DFT results

With RPBE, we obtain for off-center substitutional O at the Si site in pentatitanium trisilicide (P6₃/mcm) (remark: not checked against measurements) a formation energy above that of the most favorable O site, at the Ti-rich extreme where the formation energy of a native defect falls to zero of 1.65 eV, a formation energy above that of the most favorable O site, at the Si-rich extreme where the formation energy of a native defect falls to zero of 4.03 eV and a relative formation energy of O (most stable site = 0) at chemical potentials midway between the two limits of 2.84 eV. Calculations on the reaction GeH3* → GeH* + H2(g) (elimination from an adsorbed fragment; the group's H leaves with one of its own H atoms) at two bonded surface atoms (Si-GeH3 and Si-H) on otherwise hydrogen-covered silicon (110) surface (A = 1.25 nm² per surface cell) with ωB97M-V//r2SCAN+rVV10 with a CCSD(T) cluster correction (remark: not checked against measurements; the surface rearranged as it relaxed) yield a reaction energy including product desorption of 1.51 eV, a surface reaction energy excluding product desorption of 1.40 eV and a desorption energy of the gaseous product of 0.11 eV. With DFT-HSE06, we obtain for a H–vacancy defect pair (Hᵢ–V_O) in hafnon (hafnium silicate) (charge -2, spin 1/2, about C1 symmetry, nucleus: O with 1 Si at 1.62 Å and 2 Hf at 2.09 to 2.27 Å, 2.27 Å from the atom with the most spin) an isotropic hyperfine parameter a for ¹⁷O of -6.36 MHz, an anisotropic part b of the ¹⁷O hyperfine interaction (A∥ = a_iso + 2b) of -3.84 MHz, a CQ(¹⁷O) of -3.25 MHz, a η of 0.81, a site spin magnetisation (Voronoi-cell integration) of 0.038 electrons and an integrated s spin density inside the atomic PAW sphere of 0.001 electrons. Calculations on an interstitial O2 molecule in amorphous In-Ga-Zn oxide (In:Ga:Zn = 1:2:1) (mean over sites beside voids) with DD-PBE0 (remark: a learned potential made the glass; not checked against measurements, and a related check on crystals missed) yield an effective electron–electron correlation energy U of 0.31 eV. With LAK, we obtain for AuCu3-type Pt₃Y (relaxed using the r2SCAN functional) a ρ₀ × λ, isotropic constant electron mean free path of 10.9 ×10⁻¹⁶ Ω m². With RPBE + a Boltzmann size-effect model, we obtain for Cd₂Lu (P6/mmm) (orientation-averaged, single crystal, diffuse surface scattering (p = 0)) (remark: not checked against measurements; its bulk resistivity comes from a calculation that missed its lab check; the phonons aren't converged; the lattice has imaginary phonons at 295 K in one or more functionals) a thin-film resistivity at 295 K and 5 nm thickness of 28.2 μΩ-cm, a thin-film resistivity at 295 K and 10 nm thickness of 22.5 μΩ-cm, a thin-film resistivity at 295 K and 20 nm thickness of 19.5 μΩ-cm and a thin-film resistivity at 295 K and 50 nm thickness of 17.8 μΩ-cm. Calculations on the reaction IrCl(CO)3(g) + 1/4 [AlH(CH3)2]2(g) → Ir(s) + 1/2 Al(CH3)Cl2(g) + 3 CO(g) + 1/2 CH4(g) with ωB97M-V with measured sublimation enthalpies (remark: this method missed its lab check) yield a ΔH_rxn(298 K) of -0.22 eV. Calculations on an O atom (neighbours In at 2.10 Å (which has 6 O), In at 2.18 Å (5 O), In at 2.20 Å (6 O), In at 2.22 Å (6 O)) in amorphous indium zinc oxide with an atomic In:Zn ratio of 1:1 (undefected host, quenched structure no. 1, broadening width 1 eV, energies corrected to reproduce the experimental peak in ZnO) with r2SCAN with a full core hole (remark: such values missed their lab check; a learned potential made the glass) yield an O K-edge XANES onset energy at σ = 0.25 Mb of 531.47 eV, a center of mass of the O K-edge XAS spectrum between 528 and 548 eV of 538.22 eV, a position of the 1st of 2 absorption peaks at the O K edge of 533.8 eV and an E_peak (O K-edge XAS, 2nd of 2 peaks) of 538.7 eV. With r2SCAN+rVV10, we obtain for AlEt2Cl adsorbed on bare Cu(111) (molecular adsorption, coverage 1.14 nm⁻²) an adsorbate net charge from Bader analysis of 0.04 e and a work function change upon adsorption of -0.27 eV. With rev-vdW-DF2//r2SCAN+rVV10, we obtain for the reaction O-H* + Ru(EtCp)2 → O-Ru(EtCp)* + EtCpH (Ru(EtCp)2 = bis(ethylcyclopentadienyl)ruthenium) at a full inhibitor layer of dichlorodimethylsilane (bound by SiMe2Cl2 + H* → SiC2H6Cl* + HCl; 2.8 per nm²) on amorphous SiO₂ with 4.1 OH/nm² (A = 1.45 nm² per cell) (remark: not checked against measurements; one patch of a glass that a learned potential made; the slab has a lower form) an apparent barrier (transition state vs. separated reactants) of 1.69 eV, a transition-state energy relative to the adsorbed state of 2.25 eV, an energy of the adsorbed products relative to the separated reactants of 1.39 eV and a net reaction energy with reactants and products at infinite separation of 2.14 eV. With PBEsol ΔSCF on r2SCAN+rVV10 geometries, we obtain for a C atom (bonded to 3 H and N; one of 8 alike) of intact adsorbed Zr(NMe2)4 on bare Rh(111) slab (surface concentration Γ = 1.01 nm⁻²) (remark: its lab check passed, but had no case like this) an EB(C 1s) (EF = 0, calibrated to one experimental line) of 285.25 eV. With LAK on r2SCAN geometries, we obtain for an O atom (bonded to 1 Ga and 2 Zn; to 1 Ga and 3 Zn without the defect; 3.97 Å from the defect) at an O vacancy holding two H (charge 0; as two H on metals; the missing O was bonded to 2 Ga and 1 Zn; nearest metals Ga at 1.8 Å, Zn at 2.0 Å, Zn at 2.5 Å, Zn at 2.6 Å and Zn at 3.5 Å) in amorphous Ga-Zn oxide (Ga:Zn = 1:2) (remark: such values missed their lab check; a learned potential made the glass; includes a lasting rearrangement of the glass) a C_Q (e²qQ/h) of ¹⁷O of 4.15 MHz. Calculations on an isolated system of one neutral indium atom and one neutral lutetium atom (state: lowest found, energy reference: free atoms) with scalar-relativistic PBE0 (remark: not checked against measurements) yield a pair interaction energy at an interatomic distance of 0.9 Å of 409.3 eV, a pair interaction energy at an interatomic distance of 1 Å of 256.5 eV, a pair interaction energy at an interatomic distance of 1.1 Å of 166.2 eV, a pair interaction energy at an interatomic distance of 1.2 Å of 109.8 eV, a pair interaction energy at an interatomic distance of 1.3 Å of 73.50 eV and a pair interaction energy at an interatomic distance of 1.4 Å of 49.68 eV. Calculations on polar orthorhombic (Pca21) ZrO2 with Sc on 6.25% of the cation sites and compensating vacancies on 1.56% of the O sites ((111) film at +2% biaxial strain, one quasi-random Zr30Sc2O63 cell, uniform polarization reversal with oxygen crossing the cation planes, through Pbcm) with DFT (LDA) (remark: not checked against measurements) yield an activation barrier for ferroelectric switching of 149.5 meV per formula unit, an energy of the switched state referenced to the as-built state, dopants staying on the same sites of -3.4 meV per formula unit and a spontaneous polarization Ps (half the switched charge along c) of 69.8 μC/cm². With RPBE//r2SCAN+rVV10, we obtain for the reaction RuO4 → RuO3* + O* on bare Pnma-NiSi(010) (b < a, c) (A = 1.13 nm² per cell) (remark: r2SCAN+rVV10 missed its lab check on barriers; a higher saddle may lie on the way; a structure isn't fully relaxed; other bonds change too; the slab has a lower form) an apparent barrier (transition state vs. separated reactants) of -5.07 eV and a maximum barrier from a local minimum on the reaction path of 0.02 eV. Calculations on the aqueous conversion of [Zr(OH)2(H2O)6]²⁺ (dodecahedral, singlet) to [Zr(OH)2(H2O)5]²⁺ (capped trigonal prismatic, singlet) (mass-balanced with liquid-phase water) with ωB97M-V/SMD//B3LYP-D4 with 12 explicit outer waters and a learned potential's vibrations (remark: not checked against measurements; unsure by about 10 kJ/mol) yield a ΔG°(25 °C) of 5.0 kJ/mol. Calculations on Sc₂₀Al₈₀ with an amorphous structure (melt-quenched, frozen ions) with LDA + Kubo-Greenwood on PBEsol geometries (remark: the same calculation in r2SCAN missed its lab check on glasses; a learned potential made the glass) yield a ρ_res of 92.4 μΩ-cm. Calculations on an unsupported 0.44-nm-thick nanosheet with (100) faces, made of cobalt monosilicide (P2₁3) (thickness 8 atomic layers, two mixed Co/Si surfaces, each cut 1.32 Å above the underlying Co/Si layer) with PBEsol on rescaled r2SCAN geometries (remark: functionals differ widely on its moments) yield a Fermi-level DOS per atom of 0.889 states/(eV atom). With ωB97X-D3(BJ), we obtain for gaseous GeCl2Br⁺ (singlet, cation of: bromodichlorogermyl radical) a Hirshfeld charge of the germanium atom of 0.63 e, a net charge on each Cl atom from Hirshfeld population analysis of 0.09 e and a Hirshfeld charge of the bromine atom of 0.18 e. Calculations on the gas-phase reaction POCl3 → POCl2 + Cl with a collision-limit estimate on r2SCAN-D4//PBE0-D3(BJ) (remark: not checked against measurements) yield a log10 of the upper limit to the high-pressure-limit rate constant (s⁻¹) at 200 °C of -20.6, a log10 of the upper limit to the high-pressure-limit rate constant (s⁻¹) at 300 °C of -13.9 and a log10 of the upper limit to the high-pressure-limit rate constant (s⁻¹) at 400 °C of -9.2. Calculations on Pt on Hf's site in HfZrO4 (Pc) (net spin 1 μB at charge +1 and 0 μB at charge 0) with DD-r2SCAN (remark: the host also self-traps holes; such values missed their lab check) yield an Eem^vert (h⁺ capture, initial q = 0) of 0.40 eV and a vertical valence-band-to-defect transition energy, initial charge +1 of 2.46 eV. Calculations on an isolated pair of neutral Ni and Pt atoms (lowest electronic state found, relative to the separate atoms) with scalar-relativistic r2SCAN (remark: not checked against measurements) yield a pair interaction energy at an interatomic distance of 0.8 Å of 430.0 eV and a pair interaction energy at an interatomic distance of 0.9 Å of 253.9 eV. With PBE0-D3(BJ), we obtain for the gas-phase reaction TeMeBr → TeMe + Br (remark: spin-orbit coupling is treated only roughly) a bond-breaking enthalpy at 298 K of 216.0 kJ/mol and a reaction entropy change at 298 K, 1 bar of 112 J/(mol K). With HSE06 on r2SCAN geometries, we obtain for an In atom (bonded to 5 O; to 6 O without the defect; 2.58 Å from the defect) at an O vacancy holding one H (charge -1; as H on metal; the missing O was bonded to 2 In and 1 Zn; nearest metals In at 1.9 Å, In at 2.0 Å, In at 2.6 Å, Ga at 3.2 Å and Ga at 3.3 Å) in melt-quenched amorphous InGaZnO₄ (quench rate 270 K/ps) (remark: such values missed their lab check, which had only other elements; a learned potential made the glass; metals trap two of the electrons, and in HSE06 such forms are almost never as stable as charge +1; includes a lasting rearrangement of the glass) a quadrupole coupling constant C_Q of ¹¹⁵In of 164 MHz. With r2SCAN+rVV10, we obtain for wurtzite AlN with Ca on 16.7% of the cation sites and Zr on 16.7% of the cation sites ((0001) film at -2% biaxial strain, one quasi-random Al32Ca8Zr8N48 cell, single domain) (remark: this method missed its lab check) a d33,f (clamped film, out-of-plane) of 5.25 pm/V. With ωB97X-D3(BJ), we obtain for gaseous HfCl(NH2)⁺ (doublet, cation of: amidochlorohafnium) an E_ZPE of 0.697 eV, a lowest harmonic vibrational wavenumber of 124 cm⁻¹ and a highest ν_harm of 3598 cm⁻¹. Calculations on the gas-phase reaction Mo(C6H6)2 → Mo(C6H6) + C6H6 with CCSD(T)//PBE0-D3(BJ) (remark: not checked against measurements) yield a 298 K enthalpy of reaction of 364.7 kJ/mol. With rev-vdW-DF2, we obtain for SiI₂CH₂CHCH₂ on the Si-terminated (111) surface of CoSi₂ a q_ads (Bader) of -0.65 e, an adsorbate-induced work function change, one adsorbate per 1.12 nm² of -0.30 eV and a top harmonic vibrational frequency of the adsorbed species of 3017 cm⁻¹. With transition-state theory on r2SCAN+rVV10, we obtain for the reaction SiHCl3(g) → SiHCl2* + Cl* (dissociative adsorption; SiHCl2 goes to the Ge atom and Cl to the Si atom) at the two atoms of one dimer (bare Si and bare Ge) on otherwise H-terminated Si(001)-(2×1) (A = 2.36 nm² per surface cell) (remark: this method missed its lab check on barriers) a log10 of the gas-surface reaction rate in s⁻¹ per free site at a reactant gas pressure of 1 Torr and 400 °C of 1.7, a log10 of the gas-surface reaction rate in s⁻¹ per free site at a reactant gas pressure of 1 Torr and 600 °C of 1.6, a log10 of the gas-surface reaction rate in s⁻¹ per free site at a reactant gas pressure of 1 Torr and 800 °C of 1.6, a log10 of the gas-surface reaction rate in s⁻¹ per free site at a reactant gas pressure of 1 Torr and 1000 °C of 1.6, a log10 of the surface reaction rate constant in s⁻¹, starting from the adsorbed state, at 400 °C of 10.0 and a log10 of the surface reaction rate constant in s⁻¹, starting from the adsorbed state, at 600 °C of 10.4. With B3LYP-D4/C-PCM, we obtain for the first intermediate in the aqueous cleavage of the Si-O bond of Si(OH)F2-OSiH3 (a cluster model of SiO2) by HF2⁻ (3 further explicit waters, etchant at 1 mol/L, associative path; at this point: adduct) a Si(central)–O(leaving) bond length of 1.678 Å. Calculations on the reaction SiMe3(NEt2) → C7H18NSi* + H* (by C-H scission; SiMe3(NEt2) = (diethylamino)trimethylsilane) on W(110) (clean surface) (A = 1.13 nm² per cell) with RPBE//r2SCAN+rVV10 (remark: not checked against measurements) yield a ΔEr for forming the adsorbed products from the non-interacting reactants, with the surface annealed of 0.32 eV. Calculations on CH₂C(CH₂)CHO* + O* → CH₂C(CH₂)CO* + OH* on Ru(0001) with non-spin-polarized r2SCAN+rVV10//rev-vdW-DF2 in VASP (remark: the same calculation in rev-vdW-DF2 missed its lab check; these minima needn't be the lowest) yield a forward reaction barrier relative to the local minimum directly before the TS of 1.219 eV and a reverse barrier from the local minimum just after the transition state of 0.988 eV.